r2SCAN meta-GGA run on CoPd2Ni5 intermetallic (C2/m) finished: calculated bandgap energy = 0.0 eV
PET-MAD-S 1.6 (machine-learned potential) run on TiAgZnIn intermetallic (P4mm), (1 1 0) slab, 6.3 Å thin film finished: γ_surf = 1.2 J m-2
MACE-MPA-0+D3(BJ) (machine-learned potential) run on CaMg2Hg3O6 (calcium magnesium mercury oxide) (C2/m) finished: Hill-averaged shear modulus GH = 26.89 GPa, polycrystalline Young's modulus (Hill) = 73.24 GPa, maximum zone-centre vibrational frequency of the computational cell = 665.1 cm⁻¹, mixing enthalpy with respect to R-3m MgHgO2 and R-3m CaHgO2 = 3.044 meV/atom, isotropic Poisson ratio (VRH) = 0.362, longitudinal sound velocity vl (polycrystalline) = 4.092 km/s
DFT (PBEsol) run on Y2MnNi4P3 (P-4m2), Fe substituting for Mn, 1 in 4 finished: substitution energy E_sub = -0.2 eV